DFT results

With DFT (r2SCAN), we obtain for Zr3InCN (P-3m1) a carbon 2p occupation number per atom of 3.3, a mean energy of the filled carbon 2p states measured from the Fermi level of -3.08 eV, a nitrogen 2p occupation number per atom of 4.1 and a mean energy of the filled nitrogen 2p states measured from the Fermi level of -5.22 eV.

With hybrid DFT (HSE06), we obtain for TlPuTeO6 (C2/m) a computed lowest direct bandgap of 2.29 eV.

Calculations on YPtAl (Pnma) with DFT (r2SCAN) yield an elastic constant C44 of 66.5 GPa, an elastic constant C55 of 17.4 GPa and an elastic constant C66 of 34.9 GPa.

With DFT (r2SCAN), we obtain for CuHg3S4 (Pmn2_1) a ΔE_f of -0.19 eV atom⁻¹.

Calculations on ScTaPd2Sn2 (Pmn21) with DFT (r2SCAN) yield an elastic constant C11 of 214 GPa, an elastic constant C12 of 77.3 GPa, an elastic constant C13 of 98.7 GPa, an elastic constant C22 of 211 GPa, an elastic constant C23 of 98.0 GPa and an elastic constant C33 of 191 GPa.

With r2SCAN+rVV10, we obtain for Tl2PbI2Cl2 (I4/mmm) a Pb–Cl nearest-neighbor distance of 2.76 angstrom, a Pb–I nearest-neighbor distance of 3.17 angstrom and a Tl–I nearest-neighbor distance of 3.32 angstrom.

With DFT (r2SCAN), we obtain for YScCu2Ge2 (P-3m1) a shear modulus of elasticity of 62.8 GPa, a tensile modulus of 156 GPa, a transverse contraction ratio of 0.24, a crystallographic density D_x of 6.35 g cm⁻³, a K of 95.8 GPa and a Ranganathan–Ostoja-Starzewski anisotropy index of 0.57.

With DFT (r2SCAN), we obtain for CaLaAuSi3 (Fmmm) a DOS at the Fermi level of 0.44 per eV per atom.